DFT results

We ran rev-vdW-DF2 on one Ni solute atom at a top-plane substitutional site of the Ru(101̄5) stepped surface (remark: this method missed its lab check on pure metals) and found that its E_sub (Ni replacing Ru, vs. solid Ru and FM solid Ni) is -0.31 eV and its E_segr from a like site at 3.9 Å depth to this site (negative if exothermic) is -0.67 eV.

We ran BEEF-vdW on rescaled rev-vdW-DF2 geometries on substitutional Ti on the Rh site 0.8 Å below the Si-terminated (011) surface of MnP-type RhSi (c > a > b cell setting) (remark: the same calculation in rev-vdW-DF2 missed its lab check on pure metals) and found that its ΔE_sub (Ti from Ti(s), Rh to Rh(s)) is 1.17 eV and its E_segr from a like site at 3.3 Å depth to this site (negative if exothermic) is 0.33 eV.

We ran rev-vdW-DF2 on Ti substituting for one Si atom in the outermost atomic layer of Si-terminated Mo₃Si(110) (remark: this method missed its lab check on pure metals) and found that its ΔE_sub (Ti from Ti(s), Si to Si(s)) is 1.50 eV and its E_segr from a like site at 3.2 Å depth to this site (negative if exothermic) is 0.50 eV.

We ran RPBE on rescaled rev-vdW-DF2 geometries on substitutional N on one Si site 4.6 Å below the Si-terminated NiSi₂(111) surface (nitrogen relaxes away from the ideal site) (remark: the same calculation in rev-vdW-DF2 missed its lab check on pure metals) and found that its substitutional impurity formation energy (μ_N set by gaseous NH₃ minus 3/2 H₂, μ_Si by bulk solid Si) is 3.29 eV.